First-principles data

amorphous InGaZnO4 (cooled at 3 K/ps), Ga atom (neighbours O at 1.74, 1.76 and 1.78 Å; nearest metal Ga at 3.07 Å; 2.49 Å from the defect) at an O vacancy (charge +2; the missing O was bonded to 1 In, 1 Ga and 1 Zn; nearest metals Zn at 2.2 Å, Ga at 2.5 Å, In at 2.7 Å, Ga at 3.2 Å and In at 3.4 Å) by LAK on r2SCAN geometries (remark: such values missed their lab check; a learned potential made the glass) → NQCC C_Q for Ga-71 65.8 MHz, EFG asymmetry parameter η 0.21
surface reaction CH$_{3}$C(CH)CH$_{3}$_ads → CH$_{3}$C(C)CH$_{3}$_ads + H_ads on single-crystal Ru(10-15) by optB88-vdW//rev-vdW-DF2 (remark: not checked against measurements) → reaction energy relative to isolated adsorbed species, without coadsorbate interactions -0.40 eV
diamond cubic Si in Fd-3m, substitutional Mo impurity (Mo$_{Si}$), total spin moment of 2 μB in the 0 charge state and 1 μB in the -1 charge state by HSE (remark: such energies were too low in their lab check) → vertical electron photoionization energy of the defect in charge state -1 0.09 eV, E$_{em}$^vert (h⁺ capture, initial q = -1) 1.05 eV
SiO$_{2}$(101) (α-cristobalite, single SiOH: 4.9 nm⁻²), surface O atom (bonded to H and Si, and to Ta of the adsorbate; level with the adsorbate-free surface's top heavy atom) beside the adsorbed product of the step O-TaCl4* + AlMe3 → O-TaMeCl3* + AlMe2Cl (earlier: TaCl5 binds at O-H and loses Cl as HCl), at a coverage of 0.61/nm² by r2SCAN ΔSCF on r2SCAN+rVV10 geometries (remark: its lab check passed, but had no case like this; the product may have lower forms) → O 1s core-electron binding energy (CEBE) from the adsorbate-free substrate's vacuum level on a scale anchored to one measured line 539.14 eV, O 1s relative binding energy (substrate line set to zero) 1.17 eV, ΔBE_initial(O 1s) vs. substrate peak 1.06 eV, final-state contribution to the O 1s core-level shift relative to the substrate peak 0.11 eV
clean Mo(110), surface Mo atom (bonded to 10 Mo, and to N and C of the adsorbate; level with the adsorbate-free surface's top heavy atom; one of 2 alike) beside intact adsorbed 1,3-dimethylimidazol-2-ylidene, at a coverage of 0.89/nm² by r2SCAN ΔSCF on r2SCAN+rVV10 geometries (remark: its lab check passed, but had no case like this) → BE(Mo 3d5/2) relative to the Fermi edge with single-line experimental calibration 227.98 eV, Mo 3d5/2 relative binding energy (substrate line set to zero) 0.08 eV, ΔBE_initial(Mo 3d5/2) vs. substrate peak 0.17 eV, final-state contribution to the Mo 3d5/2 core-level shift relative to the substrate peak -0.09 eV
monoclinic HfO$_{2}$, C on the O site paired with an O-site vacancy (C$_{O}$–V$_{O}$), minimum-energy configuration at every charge state by DD-r2SCAN (remark: not checked against measurements) → relaxation volume ΔV$_{rel}$ of the -1 charge state, Fermi energy at the valence band edge 6.8 Å^3, relaxation volume at charge -1, Fermi level at the bottom of the conduction band 5.6 Å^3